Compound	Space group	Functional	Result
LiPb<sub>2</sub>NpTe<sub>4</sub>	P2/m	r2SCAN+rVV10	saturation magnetic polarisation J<sub>s</sub> 0.18 T
Ta<sub>2</sub>VF<sub>12</sub>	P-1	r2SCAN+U+rVV10	saturation magnetic polarisation J<sub>s</sub> 0.17 T
NaAg<sub>7</sub>Cl<sub>12</sub>	Im-3	r²SCAN	saturation magnetic polarisation J<sub>s</sub> 0.068 T; spin polarisation P(E<sub>F</sub>) -18 %
Mg<sub>14</sub>NiCrO<sub>16</sub>	P4/mmm	r2SCAN+U	saturation magnetic polarisation J<sub>s</sub> 0.21 T; spin polarisation P(E<sub>F</sub>) -12 %
AlCr<sub>2</sub>Se<sub>4</sub>	Fd-3m	r²SCAN	saturation magnetic polarisation J<sub>s</sub> 0.54 T; spin polarisation P(E<sub>F</sub>) 92 %
Ba<sub>2</sub>ScInO<sub>6</sub>	Fm-3m	r²SCAN	saturation magnetic polarisation J<sub>s</sub> 0.16 T; spin polarisation P(E<sub>F</sub>) -100 %
CoNi<sub>4</sub>Pt<sub>3</sub>	P4/mmm	r²SCAN	saturation magnetic polarisation J<sub>s</sub> 0.73 T; spin polarisation P(E<sub>F</sub>) -66 %
TaMoCo<sub>4</sub>	F-43m	r²SCAN	saturation magnetic polarisation J<sub>s</sub> 1.17 T; spin polarisation P(E<sub>F</sub>) 9 %